At the GGA-PBEsol level, Li3VO4 [I-42m] shows a density of 2.68 g/cc and a formation energy with respect to competing phases of 15 meV/atom.
At the r2SCAN+D4 level, ThAgYTe4 [P2/m] shows a density of 6.38 g/cc.
According to r²SCAN, CsZr3ON3 [Pmn21] has a density of 6.68 g/cc, a formation energy with respect to competing phases of 104 meV/atom, a cohesive energy E_c of 6.28 eV per atom and a total DOS at the Fermi energy of 0.06 per eV per atom.
At the r²SCAN level, VZr2YO8 [I-4] shows a density of 5.38 g/cc, a formation energy with respect to competing phases of 80 meV/atom and a cohesive energy E_c of 7.01 eV per atom.
At the r2SCAN+U level, NiCdSi2O6 [C2/c] shows a density of 4.88 g/cc and a formation energy with respect to competing phases of -3 meV/atom.
At the r²SCAN level, LaPdAsO [R-3m] shows a density of 7.26 g/cc, a formation energy with respect to competing phases of 67 meV/atom, a cohesive energy E_c of 5.43 eV per atom and a total DOS at the Fermi energy of 0.31 per eV per atom.
At the r²SCAN level, Ir7Mg4Ge6 [Im-3m] shows a density of 11.78 g/cc, a formation energy with respect to competing phases of -23 meV/atom, a cohesive energy E_c of 5.18 eV per atom and a total DOS at the Fermi energy of 0.41 per eV per atom.
At the r2SCAN+rVV10 level, paraelectric NbLiO3 shows a density of 4.66 g/cc, a formation energy with respect to competing phases of 33 meV/atom and a cohesive energy E_c of 6.19 eV per atom. In experiments on NbLiO3 (trigonal 3m, R3c), the density is 4.64 g/cm³ (single crystal).
At the optB86b-vdW level, ordered GaSe0.5S0.5 [P321] shows a density of 4.31 g/cc and a formation energy with respect to competing phases of 20 meV/atom.
At the r²SCAN level, CdIn3GeN5 [P21] shows a density of 6.83 g/cc, a formation energy with respect to competing phases of 8 meV/atom and a cohesive energy E_c of 3.71 eV per atom.
At the r²SCAN level, Sr2Ca7O18H16 [C2/m] shows a density of 2.54 g/cc, a formation energy with respect to competing phases of 25 meV/atom and a cohesive energy E_c of 4.47 eV per atom.
At the rev-vdW-DF2 level, PdSiSe3 [P4212] shows a density of 5.17 g/cc and a formation energy with respect to competing phases of 53 meV/atom.
At the r2SCAN+rVV10 level, In [P4/mmm] shows a density of 6.95 g/cc, a formation energy with respect to competing phases of 33 meV/atom, a cohesive energy E_c of 2.61 eV per atom and a total DOS at the Fermi energy of 0.41 per eV per atom. Experiment gives In (A6, I4/mmm) a density of 7.31 g/cm³ (298 K). Experiment gives In (I4/mmm) a cohesive energy of 58 kcal/mol (298 K).
At the r²SCAN level, NaTi17Ta3C14O10 [P-3m1] shows a density of 5.62 g/cc, a formation energy with respect to competing phases of 59 meV/atom, a cohesive energy E_c of 7.06 eV per atom and a total DOS at the Fermi energy of 0.26 per eV per atom.
At the r2SCAN+rVV10 level, Zn3La3As3N2 [P21/m] shows a density of 6.33 g/cc, a formation energy with respect to competing phases of 20 meV/atom and a cohesive energy E_c of 4.39 eV per atom.
According to r2SCAN+rVV10, CsSn2CN3H6Br6 [R3] has a density of 3.57 g/cc and a cohesive energy E_c of 3.50 eV per atom.
At the r²SCAN level, AlFe [P4/mmm] shows a density of 5.44 g/cc, a formation energy with respect to competing phases of 45 meV/atom, a cohesive energy E_c of 4.33 eV per atom and a total DOS at the Fermi energy of 0.50 per eV per atom. When AlFe (Pm-3m) is measured, the density is 5.56 g/cm³.
At the r²SCAN level, SnGa4PdPa [I4/mmm] shows a density of 8.92 g/cc, a formation energy with respect to competing phases of 34 meV/atom, a cohesive energy E_c of 4.00 eV per atom and a total DOS at the Fermi energy of 0.70 per eV per atom.
At the r²SCAN level, Nb2TiC3 [Immm] shows a density of 6.85 g/cc, a formation energy with respect to competing phases of -5 meV/atom, a cohesive energy E_c of 7.50 eV per atom and a total DOS at the Fermi energy of 0.32 per eV per atom.
According to r²SCAN, VTi2CN2 [I4/mmm] has a density of 5.51 g/cc, a formation energy with respect to competing phases of 31 meV/atom, a cohesive energy E_c of 6.67 eV per atom and a total DOS at the Fermi energy of 0.32 per eV per atom.
According to r²SCAN, TaScC [F-43m] has a density of 8.64 g/cc, a cohesive energy E_c of 7.10 eV per atom and a total DOS at the Fermi energy of 0.355 per eV per atom.
At the r²SCAN level, W4V2O17 [C2/m] shows a density of 5.60 g/cc, a formation energy with respect to competing phases of 147 meV/atom and a cohesive energy E_c of 6.11 eV per atom.
According to r²SCAN, TlTiB [Cmcm] has a density of 8.98 g/cc, a cohesive energy E_c of 4.71 eV per atom and a total DOS at the Fermi energy of 0.496 per eV per atom.
According to r²SCAN, HfZr4N5 [I4/m] has a density of 8.51 g/cc, a formation energy with respect to competing phases of 30 meV/atom, a cohesive energy E_c of 7.24 eV per atom and a total DOS at the Fermi energy of 0.32 per eV per atom.